Simulation summary

formula & space group & system & functional & remark & result \\
\hline
aqueous ligand substitution [Ge(OH)4] + C9H7NO → [Ge(C9H6NO)(OH)3] + H2O & - & ligand, in any protonation state: 8-hydroxyquinolinate & r²SCAN-D4/SMD//B3LYP-D4 with 12 explicit outer waters & not checked against measurements, and ωB97M-V/SMD's mean absolute error on binding constants is 2.5 log units & log K at 25 °C 6.3 \\
bare Ru(10-10) surface & - & ordered monolayer of the phosphonic acid C12H27O3P (R-PO(OH)2 → RPO3H* + ½ H2, R = dodecyl) & r²SCAN+rVV10 on rev-vdW-DF2 geometries & not checked against measurements; a small difference, which magnifies errors & ΔE_rxn per additional molecule for a coverage change from 3.49 to 4.36 nm⁻² (exothermic if negative) -3.8 eV \\
GaMe3 adsorbed on hydroxylated α-Al2O3(0001), with 5.1 terminal OH and 5.1 bridging OH per nm² & - & coverage 0.73 per nm², intact & r²SCAN+rVV10 & - & deformation energy of the surface 0.33 eV; deformation energy of the adsorbate 0.18 eV; interaction energy between the distorted adsorbate and distorted surface -1.51 eV; nonlocal correlation contribution to the adsorption energy (dispersion) -0.36 eV \\
gaseous DyC21H33O12, the monomer of Dy2(C7H11O4)6 (C7H11O4 has SMILES CCOC(=O)C=C([O-])OCC) & - & corresponding to the crystal of space group P-1 with a primitive cell of 2 formula units & rev-vdW-DF2 & a free molecule wasn't fully relaxed & dipole moment 0.32 D \\
amorphous 2:1:1 indium-gallium-zinc oxide & - & In atom (bonded to 5 O; 2.85 Å from the defect) at interstitial H (charge +1; as a hydroxyl; nearest metals Ga at 2.3 Å, In at 2.6 Å, In at 2.8 Å, Ga at 3.1 Å and In at 3.2 Å) & LAK on r²SCAN geometries & such values missed their lab check, which had only other elements; a learned potential made the glass; includes a lasting rearrangement of the glass & ¹¹⁵In quadrupole coupling C_Q (eQV_zz/h) 288 MHz \\
(101) surface of α-cristobalite SiO2 with 4.9 Q³ silanols per nm² & - & reaction Si-O-H* + InMe3 → Si-O-InMe2* + CH4 (next cycle's ligand exchange; following O-H* + SiCl4 → O-SiCl3* + HCl and then O-SiCl3* + H2O → O-SiCl2(OH)* + HCl and then O-SiCl2(OH)* + H2O → O-SiCl(OH)2* + HCl and then O-SiCl(OH)2* + H2O → O-Si(OH)3* + HCl; the grafted Si is bonded to one O of the surface), periodic cell with a 1.63 nm² cross section & r²SCAN+rVV10 & not checked against measurements & adsorption energy prior to reaction (negative values indicate binding) -0.91 eV; ΔE from infinitely separated reactants to infinitely separated products -1.57 eV; E_rxn at the preferred site among those considered (non-interacting reactants to non-interacting products) -1.86 eV; ΔE_rxn from separated reactants to products still adsorbed on the surface -1.74 eV; gaseous product desorption energy 0.17 eV \\
tungsten disilicide & I4/mmm & F bound to the W vacancy, F neighboring 1 Si, incl. W vacancy formation, μ_F from HF with H2 as product, μ_W from pure W & PBEsol on rescaled r²SCAN geometries & not checked against measurements; vacancy energies converge slowly with the cell's size in this crystal & dissolution energy neglecting zero-point vibrations 4.39 eV; energy of dissolution (r2SCAN ZPVE included) 4.34 eV \\
diamond cubic Si & Fd-3m & Zn on Si's site next to interstitial Na, charge 0, spin 1/2, about Cs symmetry, nucleus: Si with 4 Si at 2.33 to 2.35 Å, 3.86 Å from the atom with the most spin & HSE06 & probably depends on the cell's size & Voronoi atomic spin population ρ 0.027 electrons; s-projected spin magnetization within the atom's PAW sphere 0.001 electrons; atomic p spin population ρ_p (PAW sphere) 0.012 electrons; d-projected spin magnetization within the atom's PAW sphere 0.001 electrons \\
fluorinated monoclinic HfO2(-111), with 18.3 F per nm², then modified (O replaced by 2 F: 2.3 per nm²) & - & recoil ejection of HfF4 from the surface, kick along the outward normal to the group HfF4 as a whole with ligands that it shared with its neighbours, which has 3 Hf-F and 2 F-Hf bonds to the surface and whose Hf lies 1.52 Å below the highest atom, 1.31 nm² cell at 0 K & PBEsol on r²SCAN geometries & not checked against measurements & energy to remove a neutral HfF4 fragment to infinity without any relaxation 10.01 eV \\
bilayer of α-In2Se3-type In2Te3 (fourfold side down) with its upper layer shifted 5/12 of the cell's long diagonal from AbBcA AcCbA stacking & - & sites lettered from the bottom, anions in capitals, AbBcA BaAcB is at 1/3 & r²SCAN+rVV10 & not checked against measurements; rough, as the gap is nearly or fully closed; a layer's own planes slip at some shifts, so it may keep its form only by symmetry & E_rel (reference: AbBcA BaAcB stacking) 10.91 meV per unit cell; spacing of the atomic planes bounding the van der Waals gap 3.374 Å; potential step (top vacuum minus bottom vacuum) -1843.3 mV \\
amorphous In-Ga-Zn oxide (In:Ga:Zn = 2:1:3) & - & O atom (bonded to 1 In, 1 Ga and 2 Zn; 2.85 Å from the defect) at an O vacancy holding two H (charge 0; as two H on metals; the missing O was bonded to 2 In and 2 Zn; nearest metals In at 2.2 Å, In at 2.2 Å, Zn at 2.4 Å, Zn at 3.1 Å and Zn at 3.1 Å) & LAK on r²SCAN geometries & such values missed their lab check; a learned potential made the glass & NQCC C_Q for ¹⁷O -2.32 MHz \\
gas-phase pre-insertion complex of SiCl(CH3)3 and GeH2 leading to CH3GeH2SiCl(CH3)CH3 & - & singlet state & PW6B95-D3(BJ)//ωB97X-D3(BJ) & not checked against measurements & ΔH_298 with respect to the isolated reactants -45.5 kJ mol⁻¹ \\
4H-silicon carbide & - & Mg–Ti complex (Mg_{Si}–Ti_{Si}), 4H polytype, charge 0, C1 symmetry, local vibrational mode: the 3rd highest of 4, mostly of atoms other than the defect's Mg, in a phonon gap & RPBE at r²SCAN's lattice & its lab check passed, but had no case like this; the ground state's spin is unsure & ω_harm 652 cm⁻¹ \\
Nb at the Σ5 (001) twist grain boundary in fcc Rh & - & one solute atom per 0.72 nm² & r2SCAN & not checked against measurements & free-surface segregation energy, ΔE_seg^FS, relative to substitutional solute in bulk Rh, for the lowest-energy site on either fracture surface (negative = segregation favored) -0.42 eV \\
As dangling bond (backed by one As, one Ga and one In) with added O near the interface of Al2O3 on As-terminated In0.5Ga0.5As(001) & - & 0.9 Å deep in In0.5Ga0.5As, interface 1, top As-terminated In0.5Ga0.5As(001)/Al2O3 interface & HSE06 & one site in one model; a metastable level; a lower structure may be missing; the passivant also bonds to other atoms; the passivant doesn't stay bonded at the defect; the defect moves or rebonds away from this site; this method missed its lab check & thermodynamic charge transition level ε(-1/-2) referenced to the In0.5Ga0.5As valence band maximum 0.50 eV \\
Si2H6* on Si-terminated C54-TiSi2(111) with 10.3 preadsorbed CH3* per nm² & - & simulation cell of 1.36 nm² in the surface plane & rev-vdW-DF2 & the surface itself rearranges; the layer rearranges into a lower form than its reference; an adsorbed state may be short-lived; the layer has a lower arrangement that the search missed; may include a further rebuilding of the surface & longest Si-H bond length in the adsorbate 1.50 Å; Si–Si bond length in the adsorbate 2.35 Å \\
polar orthorhombic (Pca21) Hf0.75Zr0.25O2 with Si on 3.12% of the cation sites & - & stress-free, one quasi-random Hf23Zr8SiO64 cell, single domain, axis 1 the long one and 3 along the polarization as counted from fluorite & r²SCAN+rVV10 & not checked against measurements & C11 342 GPa; C22 380 GPa; C33 391 GPa; C23 128 GPa; C13 100 GPa; C12 122 GPa \\
gallium arsenide & - & Ca-for-Ga substitution, minimum-energy configuration at every charge state & HSE06 & - & relaxation volume in charge state -1 with the Fermi level at the valence band maximum 21.5 Å³; relaxation volume in charge state -1 with the Fermi level at the conduction band minimum 2.7 Å³; slope of defect formation energy vs. (001) biaxial tensile strain, charge state -1, Fermi level at VBM -111 meV/%; rate of change of formation energy with axial tensile strain, stress applied along [110] only, charge -1, electron chemical potential at the valence band maximum -54 meV/% \\
reaction in which HF2⁻ cleaves the Ti–N bond of TiF3-NH2, a model fragment of an oxidised titanium nitride surface, in an aqueous medium & - & pathway with the entering group first bound to the metal, at 1 M etchant with 3 more explicit waters & ωB97M-V/C-PCM//B3LYP-D4 & this method missed its lab check; the change with temperature is unreliable; another path, with a much lower barrier, may be taken instead; the metal has fewer neighbors than in many solids, so may react far more easily than its film; the metal may hold too few waters; ωB97M-V's barriers on metals are below measured ones & log₁₀(k_TST/s⁻¹) per bond (80 °C, [etchant] = 1 M) 5.8 \\
gallium zinc oxide (amorphous, 5 Ga per 1 Zn) & - & O atom (of a hydroxyl; neighbours Ga at 1.87 Å (which has 5 O), Ga at 2.03 Å (4 O); H at 0.970 Å; 0.97 Å from the defect) at interstitial H (charge -1; as a hydroxyl; nearest metals Ga at 2.4 Å, Ga at 2.6 Å, Ga at 2.7 Å, Zn at 3.0 Å and Ga at 3.2 Å) & r²SCAN ΔSCF & a learned potential made the glass; metals trap two of the electrons; without the cell's charged background, about 0.2 eV higher per unit of positive charge & O 1s chemical shift in binding energy, referenced to the average of all O sites in the defect-free film 0.51 eV \\
gaseous SnF2(NH2) & - & name: amidodifluorotin & G0W0@ωB97X-D3(BJ)//ωB97X-D3(BJ) & not checked against measurements & binding energy of occupied level 1 counted down from the HOMO, degenerate levels counted once 9.8 eV; binding energy of occupied level 2 counted down from the HOMO, degenerate levels counted once 11.0 eV; binding energy of occupied level 3 counted down from the HOMO, degenerate levels counted once 12.0 eV; binding energy of occupied level 4 counted down from the HOMO, degenerate levels counted once 13.8 eV; binding energy of occupied level 5 counted down from the HOMO, degenerate levels counted once 14.0 eV; binding energy of occupied level 6 counted down from the HOMO, degenerate levels counted once 14.5 eV \\
aluminum nitride & - & Zn–H complex (Zn_{Al}–H_{i}), total magnetization (μB): 1 for q = -1, 0 for q = -2 & HISS + one-dimensional multiphonon theory with HSE06 coupling & one charge is never the lowest (negative U); the pair isn't bound at some charges; from an extrapolated curve; other routes probably dominate; such values missed their lab check badly, and real capture can be far faster & direct multiphonon hole capture cross-section at 300 K, charge state -2 1.2e-20 cm² \\
a Si vacancy near the interface of SiO2 on the polar faces of 4H-SiC (model 3) & - & 5.8 Å into the 4H-SiC from interface 1, the Si face, (0001), of 4H-SiC against SiO2, at a site bonded to 4 C & HSE06 & one site in one model; the defect moves or rebonds away from this site; includes a wider rearrangement of the stack; this method missed its lab check & U_eff (q = +1) 0.72 eV; U_eff (q = 0) 0.26 eV \\
monoclinic gallium oxide & - & Ge–In complex (Ge_{Ga}–In_{Ga}), charge +1, on the Ga site with 4 O at 1.84 to 1.87 Å and the Ga site with 6 O at 1.94 to 2.07 Å, atom: In with 6 O at 2.08 to 2.19 Å, part of the defect & PBEsol ΔSCF on r²SCAN geometries & such values missed their lab check, which had only other elements & In 3d XPS chemical shift vs. In on the Ga site (q = 0) 0.42 eV \\
Al3Lu & Pm-3m & interstitial N next to a vacancy of Al & LAK + defect scattering theory & not checked against measurements & Δρ_0/c in the dilute limit 19.7 μΩ cm per at.% \\
ZnF2(110) & - & ligand transfer F* + SOCl2 → Cl* + SOFCl, which hands Cl to a top Zn atom (originally bonded to 5 F), lateral cell area of 1.65 nm² & transition-state theory on ωB97M-V//r²SCAN+rVV10 & r2SCAN+rVV10 missed its lab check on barriers; a lower path may exist & log10 of the rate in s⁻¹ at which a free site reacts over the barrier with the gas at 1 Torr, 150 °C 1.5; log10 of the rate in s⁻¹ at which a free site reacts over the barrier with the gas at 1 Torr, 250 °C 1.4; log10 of the rate in s⁻¹ at which a free site reacts over the barrier with the gas at 1 Torr, 350 °C 1.3; lg(k/s⁻¹) at 150 °C, reactant already adsorbed 3.0; lg(k/s⁻¹) at 250 °C, reactant already adsorbed 5.0; lg(k/s⁻¹) at 350 °C, reactant already adsorbed 6.3 \\
C-type yttrium oxide & - & Hf-for-Y substitution, charge 0, spin 1/2, on the Y site with 6 O at a mean 2.28 Å, about C1 symmetry, nucleus: O with 4 Y at 2.21 to 2.29 Å, 4.47 Å from the atom with the most spin & HSE06 & - & ¹⁷O isotropic hyperfine coupling constant -14.7 MHz; axial component of the ¹⁷O hyperfine tensor, (A∥ − A_iso)/2 -3.55 MHz; Voronoi atomic spin population ρ 0.066 electrons; s-projected spin magnetization within the atom's PAW sphere 0.002 electrons; atomic p spin population ρ_p (PAW sphere) 0.014 electrons \\
the aqueous oxidation of the Si-H bond of SiF3-H by H2O2 with F⁻ & - & 3 further explicit waters, etchant at 1 mol/L, its parts already together, multistep oxidation & ωB97M-V/SMD//B3LYP-D4 & this method missed its lab check & G(reactant complex) − G(separated reactants) at 25 °C 17.5 kJ mol⁻¹; Gibbs free energy of the first intermediate (adduct) relative to the separated reactants at 25 °C 10.0 kJ mol⁻¹; ΔG‡ of TS2 (Si–O bond making with H transfer, 25 °C) measured from the separated reactants 27.1 kJ mol⁻¹; relative free energy at 25 °C of the adduct formed as the second intermediate, with the sum of the isolated reactants set to zero 0.5 kJ mol⁻¹; ΔG(TS3, Si–O cleavage) vs. separated reactants at 25 °C 7.1 kJ mol⁻¹; Gibbs free energy change for forming the third intermediate (adduct) from the isolated reactants at 25 °C -3.5 kJ mol⁻¹ \\
β-Si3N4(10-10) surface with NH2 and NH densities of 4.5 and 4.5 per nm², after 1.5 HCl per nm² were adsorbed & - & lateral cell area of 1.32 nm² & r²SCAN+rVV10 & - & shift of the vacuum level from the unmodified surface, relative to the potential deep in the slab 0.89 eV \\
amorphous 5:1:3 indium-gallium-zinc oxide & - & In atom (bonded to 6 O at 2.10 to 2.39 Å), melt-quench model no. 6, without defects & LAK on r²SCAN geometries & such values missed their lab check, which had only other elements; a learned potential made the glass; the sign means little, as η is near 1 & ¹¹⁵In quadrupole coupling C_Q (eQV_zz/h) -180 MHz \\
loss of one H atom from adsorbed N2H4 to the Mo(110) surface, leaving NH2NH* and H*, at a CO precoverage of 7.1 per nm² & - & simulation cell of 1.12 nm² in the surface plane & RPBE//rev-vdW-DF2 & any barrier to entering the layer is left out & E_TS relative to the gas-phase reactant -0.27 eV \\
adsorbed SiH3CH3 on Si-terminated CoSi2(111) carrying 5.4 pre-adsorbed Co per nm² & - & simulation cell of 1.12 nm² in the surface plane & RPBE//rev-vdW-DF2 & the same calculation in rev-vdW-DF2 missed its lab check on clean surfaces; an adsorbed state may be short-lived; it may split as it lands; it binds differently on the clean surface & E_ads − E_ads(clean surface), positive if weaker -1.12 eV \\